DFT results

Compound & Case & Functional & Remark & Result \\
\hline
F-covered SiO2(0001) (α-quartz, 9.7 F/nm²) & etch step (*O)SiF3 + CF2(g) → SiF3-CF2-*O (CF2 inserting into the Si-O back bond; once the site has reacted with 1 HF), supercell cross-section 1.44 nm² & HSE06-D3(BJ)//r²SCAN+rVV10 with a CCSD(T) cluster correction & r2SCAN+rVV10 missed its lab check on barriers & E(TS) − E(adsorbed reactants) 1.63 eV; TS energy relative to isolated reactants 1.44 eV; ΔE‡_rev 1.63 eV; overall reaction barrier, taken as the greatest climb from any state to one after it 1.63 eV \\
H-covered Si(001)-2×1 & reaction SiH4(g) + H* → SiH3* + H2(g) (exchange with a surface group; the molecule's Si atom gives one of its own H atoms to the leaving group, and takes the surface's) at a surface Si atom, 2.36 nm² cell & rev-vdW-DF2//r²SCAN+rVV10 & not checked against measurements & surface reaction barrier from the adsorbed reactant, E_act 2.29 eV; ETS relative to separated reactants 2.09 eV; Eb,rev referenced to the adsorbed products 2.33 eV; energetic span of the reaction path, desorption included (largest rise from any state to a later one) 2.29 eV \\